IrMn (P4/mmm), -1.5% uniaxial strain along [110]
functional: GGA-PBEsol
D(E) averaged from about 0.2 eV below to about 0.2 eV above EF: 0.964 states/eV per atom
⟨vF⟩: 4.927 10⁵ m/s
spin polarization near EF: 11.65 %